{"compound": "reaction of HF with SiF3–OSiH3 (model compound for SiO2) that cleaves the Si–O linkage in aqueous solution", "system": "2 extra explicit H2O, [etchant] = 1 M, associative pathway", "method": "r2SCAN-D4/SMD//B3LYP-D4", "remark": "this method missed its lab check", "Gibbs energy of the reactant complex relative to the separated reactants (25 °C) [kJ/mol]": 19.1, "Gibbs energy of the first transition state relative to the separated reactants (Si-F forms and H transfer, 25 °C) [kJ/mol]": 21.6, "Gibbs energy of the first intermediate relative to the separated reactants (adduct, 25 °C) [kJ/mol]": 3.8, "Gibbs energy of the second transition state relative to the separated reactants (Si-O forms and H transfer, 25 °C) [kJ/mol]": 37.2, "Gibbs energy of the second intermediate relative to the separated reactants (adduct, 25 °C) [kJ/mol]": 3.3, "Gibbs energy of the third transition state relative to the separated reactants (Si-O breaks, 25 °C) [kJ/mol]": 27.5}
{"compound": "Si–H bond-breaking reaction of SiH(OH)2-H with water in the aqueous phase", "system": "pure water, 3 explicit water molecules added, via the associative pathway", "method": "ωB97M-V/C-PCM//B3LYP-D4", "remark": "this method missed its lab check", "Gibbs energy of the reactant complex relative to the separated reactants (25 °C) [kJ/mol]": 10.6, "Gibbs energy of the intermediate relative to the separated reactants (adduct, 25 °C) [kJ/mol]": 86.1, "Gibbs energy of the second transition state relative to the separated reactants (Si-H breaks and H transfer, 25 °C) [kJ/mol]": 106.4, "Gibbs energy of the product complex relative to the separated reactants (25 °C) [kJ/mol]": -83.9}
{"compound": "Ti-O bond breaking by aqueous HF/H3O⁺ etchant in the TiF3-OSi(OH)3 cluster model of Ti silicate", "system": "3 additional explicit water molecules, 1 M preassociated etchant, incoming ligand binds to the metal first", "method": "ωB97M-V/SMD//B3LYP-D4", "remark": "this method missed its lab check; includes the metal's uptake of water; the metal may hold too few waters; forms with a further bridge, which can be much lower, were left out", "Gibbs energy of the reactant complex relative to the separated reactants (25 °C) [kJ/mol]": -16.3, "Gibbs energy of the first transition state relative to the separated reactants (Ti-F forms and H transfer, 25 °C) [kJ/mol]": 8.8, "Gibbs energy of the first intermediate relative to the separated reactants (with the bond whole and a new group other than water on the metal, 25 °C) [kJ/mol]": -32.5, "Gibbs energy of the second transition state relative to the separated reactants (H transfer, 25 °C) [kJ/mol]": -25.2, "Gibbs energy of the second intermediate relative to the separated reactants (with the bond whole and a new group other than water on the metal, 25 °C) [kJ/mol]": -36.7, "Gibbs energy of the third transition state relative to the separated reactants (Ti-O breaks, 25 °C) [kJ/mol]": -0.8}
{"compound": "the aqueous cleavage of the Zr-O bond of Zr(OH)3-OZr(OH)3 (a cluster model of ZrO2) by H2O2 (keeping its O-O bond)", "system": "3 further explicit waters, etchant at 1 mol/L, a path on which the metal first binds the new group", "method": "ωB97M-V/SMD//B3LYP-D4", "remark": "this method missed its lab check; includes the metal's uptake of water; the metal may hold too few waters; forms with a further bridge, which can be much lower, were left out", "Gibbs energy of the reactant complex relative to the separated reactants (25 °C) [kJ/mol]": -66.2, "Gibbs energy of the first transition state relative to the separated reactants (Zr-O forms, 25 °C) [kJ/mol]": -53.3, "Gibbs energy of the first intermediate relative to the separated reactants (with the bond whole and a new group other than water on the metal, 25 °C) [kJ/mol]": -75.5, "Gibbs energy of the second transition state relative to the separated reactants (H transfer, 25 °C) [kJ/mol]": -75.3, "Gibbs energy of the second intermediate relative to the separated reactants (with the bond whole and a new group other than water on the metal, 25 °C) [kJ/mol]": -104.7, "Gibbs energy of the third transition state relative to the separated reactants (Zr-O forms, Zr-O breaks and H transfer, 25 °C) [kJ/mol]": -50.9}
{"compound": "reaction of HF with Hf(OH)3–OHf(OH)3 (model compound for HfO2) that cleaves the Hf–O linkage in aqueous solution", "system": "no explicit water beyond the model, etchant concentration 1 mol·L⁻¹, initial binding of the new group at the metal", "method": "ωB97M-V/C-PCM//B3LYP-D4", "remark": "this method missed its lab check; includes the metal's uptake of water; the metal may hold too few waters; forms with a further bridge, which can be much lower, were left out", "Gibbs energy of the reactant complex relative to the separated reactants (25 °C) [kJ/mol]": -13.7, "Gibbs energy of the first transition state relative to the separated reactants (Hf-F forms and H transfer, 25 °C) [kJ/mol]": -11.7, "Gibbs energy of the first intermediate relative to the separated reactants (with the bond whole and a new group other than water on the metal, 25 °C) [kJ/mol]": -96.9, "Gibbs energy of the second transition state relative to the separated reactants (H transfer, 25 °C) [kJ/mol]": -24.2, "Gibbs energy of the second intermediate relative to the separated reactants (with the bond whole and a new group other than water on the metal, 25 °C) [kJ/mol]": -66.7, "Gibbs energy of the product complex relative to the separated reactants (25 °C) [kJ/mol]": -4.1}
{"compound": "the aqueous cleavage of the Si-Si bond of Si(OH)2-Si on an edge of a ten-atom cage cut from silicon and capped with H, as on a (100) face (a cluster model of silicon) by water (helped by H3PO4)", "system": "3 further explicit waters, etchant at 1 mol/L, associative path", "method": "PBE0-D3(BJ)/SMD//B3LYP-D4", "remark": "this method missed its lab check", "Gibbs energy of the reactant complex relative to the separated reactants (25 °C) [kJ/mol]": 8.7, "Gibbs energy of the first transition state relative to the separated reactants (Si-O forms, 25 °C) [kJ/mol]": 68.7, "Gibbs energy of the first intermediate relative to the separated reactants (adduct, 25 °C) [kJ/mol]": 63.7, "Gibbs energy of the second transition state relative to the separated reactants (Si-Si breaks and H transfer, 25 °C) [kJ/mol]": 79.8, "Gibbs energy of the second intermediate relative to the separated reactants (with the bond broken and a new group on the center, 25 °C) [kJ/mol]": 70.6, "Gibbs energy of the third transition state relative to the separated reactants (H transfer, 25 °C) [kJ/mol]": 66.2}
{"compound": "Si(OSiH3)F2–OSiH3 + H3O⁺(aq) (Si–O acid hydrolysis, SiO2 cluster model)", "system": "no extra explicit H2O, [etchant] = 1 M, associative mechanism", "method": "r2SCAN-D4/SMD//B3LYP-D4", "remark": "this method missed its lab check; a structure keeps a stray imaginary mode; with so few waters the separated reactants lie too high, so the etchant seems too reactive", "Gibbs energy of the reactant complex relative to the separated reactants (25 °C) [kJ/mol]": 30.0}
{"compound": "aqueous cleavage of the B-O bond of BF2-OSi(OH)3 (a cluster model of borosilicate glass) by F⁻ with NH4⁺", "system": "associative reaction path, 1 M etchant as a preformed complex, 3 added explicit waters", "method": "r2SCAN-D4/SMD//B3LYP-D4", "remark": "this method missed its lab check", "Gibbs energy of the reactant complex relative to the separated reactants (25 °C) [kJ/mol]": 3.8, "Gibbs energy of the intermediate relative to the separated reactants (adduct, 25 °C) [kJ/mol]": -56.0, "Gibbs energy of the second transition state relative to the separated reactants (B-F forms, B-O breaks and H transfer, 25 °C) [kJ/mol]": 22.9, "Gibbs energy of the product complex relative to the separated reactants (25 °C) [kJ/mol]": -68.0}
{"compound": "HF2⁻-induced splitting of GaF2(H2O)-OGa(OH)2(H2O) (Ga2O3 model cluster) at its Ga–O bond under aqueous conditions", "system": "extra explicit waters: 3, etchant: 1 M, path: new group binds to the metal first", "method": "ωB97M-V/SMD//B3LYP-D4", "remark": "this method missed its lab check; includes the metal's uptake of water; the metal may hold too few waters; forms with a further bridge, which can be much lower, were left out", "Gibbs energy of the reactant complex relative to the separated reactants (25 °C) [kJ/mol]": -29.8, "Gibbs energy of the first intermediate relative to the separated reactants (with the bond whole and a new group other than water on the metal, 25 °C) [kJ/mol]": -50.3}
{"compound": "aqueous reaction of water with the InAs model cluster In(OH)2(H2O)-AsH2 that breaks the In–As bond", "system": "1 extra explicit H2O, pure water, hydrolysis", "method": "r2SCAN-D4/SMD//B3LYP-D4", "remark": "this method missed its lab check; includes the metal's uptake of water; the metal may hold too few waters", "Gibbs energy of the reactant complex relative to the separated reactants (25 °C) [kJ/mol]": -10.3, "Gibbs energy of the first transition state relative to the separated reactants (3 H transfers, 25 °C) [kJ/mol]": 83.6, "Gibbs energy of the intermediate relative to the separated reactants (with the bond whole and no new group other than water on the metal, 25 °C) [kJ/mol]": 44.0, "Gibbs energy of the second transition state relative to the separated reactants (In-As breaks, 25 °C) [kJ/mol]": 57.2}
{"compound": "HF-induced Si–O bond scission in Si(CH3)(OH)2–OSiH3 (low-k OSG cluster model) in water", "system": "2 extra explicit H2O, [etchant] = 1 M, associative pathway", "method": "PBE0-D3(BJ)/SMD//B3LYP-D4", "remark": "this method missed its lab check", "Gibbs energy of the reactant complex relative to the separated reactants (25 °C) [kJ/mol]": 15.3, "Gibbs energy of the first transition state relative to the separated reactants (Si-F forms and 2 H transfers, 25 °C) [kJ/mol]": 69.1, "Gibbs energy of the first intermediate relative to the separated reactants (adduct, 25 °C) [kJ/mol]": 66.0, "Gibbs energy of the second transition state relative to the separated reactants (2 H transfers, 25 °C) [kJ/mol]": 65.5, "Gibbs energy of the second intermediate relative to the separated reactants (adduct, 25 °C) [kJ/mol]": 48.9, "Gibbs energy of the product complex relative to the separated reactants (25 °C) [kJ/mol]": 9.6}
{"compound": "aqueous oxidation of the Si-H bond of Si-H on the dimer of a nine-atom cage cut from Si(100) and capped with H (a cluster model of silicon) by ClO⁻", "system": "1 M etchant, +3 explicit H2O, multi-step oxidation", "method": "PBE0-D3(BJ)/SMD//B3LYP-D4", "remark": "this method missed its lab check", "Gibbs energy of the reactant complex relative to the separated reactants (25 °C) [kJ/mol]": 31.1, "Gibbs energy of the first transition state relative to the separated reactants (Si-O forms, 25 °C) [kJ/mol]": 50.6, "Gibbs energy of the intermediate relative to the separated reactants (adduct, 25 °C) [kJ/mol]": 45.3, "Gibbs energy of the second transition state relative to the separated reactants (H-O forms, Si-H breaks and O-Cl breaks, 25 °C) [kJ/mol]": 70.2, "Gibbs energy of the product complex relative to the separated reactants (25 °C) [kJ/mol]": -357.5}